According to DFT (LDA), a neutral nitrogen vacancy defect (next to 2 Ga and 2 In) in orthorhombic InGa<sub>3</sub>N<sub>4</sub> (Pmm2, #25) (pure-element reservoirs, 32-atom supercell) (remark: doubtful: it includes the strain energy of another functional's geometry) has a formation energy of 2.69 eV. At the r²SCAN+rVV10 level, a neutral aluminum interstitial in orthorhombic Ga<sub>3</sub>Al<sub>4</sub>As<sub>6</sub>Sb (Imm2, #44) (pure-element reservoirs, 28-atom supercell) (remark: doubtful: it includes the strain energy of another functional's geometry) shows a formation energy of 3.03 eV. At the SevenNet-0 (machine-learned potential) level, a neutral Ti vacancy in Sr2Ti2O5 (P4/mmm) (36-atom cell, from the pure elements) shows a formation energy of 1.60 eV. According to TM, a neutral Ga-on-Au antisite in SrAu2ZnGa (I-4m2) (25-atom cell, from the pure elements) (remark: doubtful: it includes the strain energy of another functional's geometry) has a formation energy of -0.01 eV. At the DFT-PBEsol level, a neutral magnesium vacancy defect in trigonal MgLaNi<sub>2</sub>Ga<sub>2</sub> (P-3m1, #164) (pure-element reservoirs, 24-atom supercell) shows a formation energy of 1.98 eV. According to DFT-PBEsol, a neutral magnesium vacancy defect in hexagonal MgZr<sub>4</sub>InC<sub>2</sub> (P-6m2, #187) (pure-element reservoirs, 32-atom supercell) has a formation energy of 1.79 eV. According to PET-OMat-S (machine-learned potential), a neutral silicon vacancy defect (site 1 of 4) in tetragonal CSi<sub>7</sub> (P-4m2, #115) (supercell size: 32 atoms, chemical potential limit: C-rich) has a formation energy of 3.05 eV. At the r²SCAN+rVV10 level, a neutral Ir vacancy in CaIr2In7 (I4/mmm) (30-atom cell, from the pure elements) shows a formation energy of 0.76 eV. At the PET-OMat-S (machine-learned potential) level, a neutral gold vacancy defect in tetragonal Y<sub>2</sub>AuZn (P4/mmm, #123) (pure-element reservoirs, 32-atom supercell) shows a formation energy of 2.26 eV. At the DFT-r2SCAN level, a neutral Sc vacancy (site 1 of 2) in Sc2SbTe (R3m) (28-atom cell, from the pure elements) shows a formation energy of 1.58 eV. At the PET-OMat-S+D3(BJ) (machine-learned potential) level, a neutral silver interstitial in rhombohedral RuAgF<sub>6</sub> (R-3, #148) (pure-element reservoirs, 32-atom supercell) shows a formation energy of 0.56 eV. At the rev-vdW-DF2 level, a neutral Se vacancy (site 3 of 3) in Hf2Zr2S5Se3 (Pm) (24-atom cell, from the pure elements) (remark: doubtful: it includes the strain energy of another functional's geometry) shows a formation energy of 3.42 eV. According to HSEsol, a neutral chromium interstitial in cubic Cr (Im-3m, #229) (pure-element reservoirs, 32-atom supercell) (remark: doubtful: it includes the strain energy of another functional's geometry) has a formation energy of 6.10 eV. At the DFT-PBEsol level, a neutral boron interstitial in orthorhombic AuAg<sub>4</sub>In<sub>7</sub> (Amm2, #38) (pure-element reservoirs, 24-atom supercell) shows a formation energy of 1.77 eV. At the DFT-HSE06 level, a neutral lanthanum antisite on the indium site in tetragonal La<sub>2</sub>InSi<sub>2</sub> (P4/mbm, #127) (pure-element reservoirs, 30-atom supercell) (remark: doubtful: it includes the strain energy of another functional's geometry) shows a formation energy of 0.15 eV. At the DFT-HSE06 level, a neutral palladium antisite on the lanthanum site in tetragonal La<sub>2</sub>Ir<sub>3</sub>PdAl<sub>4</sub> (P-4m2, #115) (pure-element reservoirs, 40-atom supercell) (remark: doubtful: it includes the strain energy of another functional's geometry) shows a formation energy of 2.35 eV. At the SG4 level, a neutral arsenic vacancy defect (site 2 of 3) in rhombohedral In<sub>3</sub>Ga<sub>4</sub>As<sub>7</sub> (R3, #146) (pure-element reservoirs, 28-atom supercell) (remark: doubtful: it includes the strain energy of another functional's geometry) shows a formation energy of 3.28 eV. According to PET-MAD-S 1.6 (machine-learned potential), a neutral tin antisite on the palladium site in orthorhombic PdCuSn<sub>4</sub> (Fmmm, #69) (pure-element reservoirs, 24-atom supercell) has a formation energy of 2.54 eV. At the MACE-MPA-0 (machine-learned potential) level, a neutral Cu-on-Rh antisite in MoRh2Cu (I4/mmm) (32-atom cell, from the pure elements) shows a formation energy of 0.82 eV. At the PET-MAD-S 1.6 (machine-learned potential) level, a neutral gold antisite on the silver site in monoclinic Pd<sub>2</sub>AuAgSn<sub>4</sub> (P2/m, #10) (pure-element reservoirs, 32-atom supercell) shows a formation energy of -0.42 eV. At the DFT-r2SCAN level, a neutral phosphorus vacancy defect in tetragonal PdSi<sub>3</sub>P<sub>4</sub> (I-42m, #121) (pure-element reservoirs, 32-atom supercell) shows a formation energy of 1.34 eV. According to DFT-r2SCAN, a neutral silver antisite on the arsenic site in tetragonal Ag<sub>2</sub>ZnAsS<sub>4</sub> (I-4, #82) (pure-element reservoirs, 32-atom supercell) has a formation energy of -0.10 eV. According to optB88-vdW, a neutral La-on-Cu antisite (8-fold site) in LaCu4Ga6 (P-6m2) (33-atom cell, from the pure elements) (remark: doubtful: it includes the strain energy of another functional's geometry) has a formation energy of 2.72 eV. According to DFT-HSE06, a neutral xenon interstitial in cubic Yb<sub>4</sub>Bi<sub>3</sub> (I-43d, #220) (supercell size: 28 atoms, chemical potential limit: Yb-rich) (remark: doubtful: it includes the strain energy of another functional's geometry) has a formation energy of 7.44 eV.